- Nb10Si6C [P-31m], neutral Si-on-Nb antisite (site 1 of 3), 34-atom cell: r2SCAN+D3(BJ) DOS near E$_F$ (about ±0.4 eV) 0.426 states/eV per atom
- monoclinic AlCu$_{12}$PtCo$_2$ [C2/m], neutral $\mathrm{Pt_{Co}}$, 32-atom host supercell: r²SCAN DOS near E$_F$ (about ±0.4 eV) 0.341 states/eV per atom, spin polarization near the Fermi level -11.46 %, net spin magnetization integrated over the cell 5.818 μ_B, largest single-site spin moment (m$_{max}$) 1.917 μ_B
- MoAl5 [P6322], Ge substituting for Al (site 2 of 3), 1 in 30: HISS DOS near E$_F$ (about ±0.4 eV) 0.156 states/eV per atom
- In8P3Sb5 [P4mm], S substituting for P (site 1 of 3), 1 in 6: GGA-PBEsol DOS near E$_F$ (about ±0.4 eV) 0.405 states/eV per atom
- Zr4TaNb3N8 [Amm2], C substituting for N (next to 3 Nb, 1 Ta and 2 Zr), 1 in 16: WC DOS near E$_F$ (about ±0.4 eV) 0.402 states/eV per atom
- hexagonal Sc$_5$Si$_3$ [P6$_3$/mcm], $\mathrm{Cu_{Si}}$, 1 out of 12: HSE DOS near E$_F$ (about ±0.4 eV) 0.512 states/eV per atom
- alpha-FeSi$_2$: HISS DOS near E$_F$ (about ±0.4 eV) 0.219 states/eV per atom
- trigonal Pt$_4$S$_4$Se$_3$Te [P3m1], $\mathrm{Ga_{Pt}}$ (next to 6 Se), 1 out of 12: LDA DOS near E$_F$ (about ±0.4 eV) 0.229 states/eV per atom
- rhombohedral Ta$_2$Nb$_3$V$_2$C$_7$ [R3m]: rev-vdW-DF2 DOS near E$_F$ (about ±0.4 eV) 0.426 states/eV per atom
- Ag2SnAsSe4 [P1], neutral Ag vacancy (site 1 of 2), 32-atom cell: GGA-PBEsol DOS near E$_F$ (about ±0.4 eV) 0.393 states/eV per atom
- orthorhombic Co$_5$RuTa$_2$ [Cmmm], $\mathrm{Nb_{Ta}}$, 1 out of 8: r2SCAN+SOC DOS near E$_F$ (about ±0.4 eV) 0.927 states/eV per atom
- hexagonal HfN [P6$_3$/mmc]: GGA-PBEsol DOS near E$_F$ (about ±0.4 eV) 0.163 states/eV per atom
- trigonal Al$_2$Ga$_4$N$_5$As [P3m1]: HSE DOS near E$_F$ (about ±0.4 eV) 0.067 states/eV per atom
- rhombohedral Ag$_5$Pt$_3$ [R$\bar{3}$m], $\mathrm{Cd_{Ag}}$ (site 1 of 3), 1 out of 20: LDA DOS near E$_F$ (about ±0.4 eV) 0.429 states/eV per atom
- GaB2As2Sb [Cm], neutral F interstitial, 30-atom cell: r²SCAN (remark: doubtful: the average over energy may be far from the value at the Fermi level itself, and can even change the other way) DOS near E$_F$ (about ±0.4 eV) 0.077 states/eV per atom
- tetragonal Y$_3$Mg$_4$Sr [P4/mmm], $\mathrm{Cd_{Mg}}$, 1 out of 16: optB88-vdW DOS near E$_F$ (about ±0.4 eV) 1.017 states/eV per atom